Calculated properties

Calculations on Fm-3m AgBr(111) on P21/c GeS2(001) with r²SCAN+rVV10 with HSE06 band edges yield a ΔE_v (AgBr relative to GeS2) of 1.90 eV and a ΔE_c (AgBr relative to GeS2) of 0.39 eV.

With r²SCAN+rVV10 with HSE06 band edges, we obtain for Pna21 MgSiN2(100) on I41/amd TbAsO4(110) (remark: 4f levels left out) a ΔE_v (MgSiN2 relative to TbAsO4) of 1.84 eV and a ΔE_c (MgSiN2 relative to TbAsO4) of 1.43 eV.

Calculations on a hexagonal CdS (10-10)/tetragonal SnO2 (110) stack with HSE06 (remark: this method missed its lab check) yield a ΔE_v (CdS relative to SnO2) of 1.38 eV and a ΔE_c (CdS relative to SnO2) of 0.71 eV.

Calculations on a cubic CdSe (110)/cubic AlAs (100) stack with r²SCAN+rVV10 with HSE06 band edges yield a ΔE_v (CdSe relative to AlAs) of -0.36 eV and a ΔE_c (CdSe relative to AlAs) of -0.95 eV.

Calculations on an orthorhombic BeSiN2 (010)/cubic Ge (111) stack with r²SCAN+rVV10 with HSE06 band edges yield a ΔE_v (BeSiN2 relative to Ge) of -2.80 eV and a ΔE_c (BeSiN2 relative to Ge) of 3.03 eV.

With r²SCAN+rVV10 with HSE06 band edges, we obtain for Fm-3m GeTe(100) on Fd-3m ZnGa2O4(100) a ΔE_v (GeTe relative to ZnGa2O4) of 4.06 eV and a ΔE_c (GeTe relative to ZnGa2O4) of -0.07 eV.

Calculations on Pnma Ca2GeO4(100) on Pnma Zr3N4(100) with r²SCAN+rVV10 with HSE06 band edges yield a ΔE_v (Ca2GeO4 relative to Zr3N4) of -2.33 eV and a ΔE_c (Ca2GeO4 relative to Zr3N4) of 1.16 eV.

With r²SCAN+rVV10 with HSE06 band edges, we obtain for a tetragonal HgCdTe2 (001) [zincblende (100)]/cubic InSb (100) stack (remark: not checked against measurements) a ΔE_v (HgCdTe2 relative to InSb) of -0.20 eV and a ΔE_c (HgCdTe2 relative to InSb) of 0.14 eV.

With r²SCAN+rVV10 with HSE06 band edges, we obtain for a monoclinic Ga4GeO8 (001)/cubic ScNiSb (110) stack a ΔE_v (Ga4GeO8 relative to ScNiSb) of -3.67 eV and a ΔE_c (Ga4GeO8 relative to ScNiSb) of 0.21 eV.

With r²SCAN+rVV10 with HSE06 band edges, we obtain for a trigonal CaI2 (0001)/orthorhombic Sr3P4 (010) stack a ΔE_v (CaI2 relative to Sr3P4) of -3.09 eV and a ΔE_c (CaI2 relative to Sr3P4) of -0.31 eV.

With r²SCAN+rVV10 with HSE06 band edges, we obtain for I-42d CdSiAs2(110) on I-42d CdGeAs2(110), fit 3 (remark: this method missed its lab check) a ΔE_v (CdSiAs2 relative to CdGeAs2) of -0.30 eV and a ΔE_c (CdSiAs2 relative to CdGeAs2) of 0.70 eV.

Experiment gives the interface of Si with GaP a valence band offset of 0.8 eV (in size, photoemission). With r²SCAN+rVV10, we obtain for a cubic Si (110)/cubic GaP (110) stack a ΔE_v (Si relative to GaP) of 0.35 eV.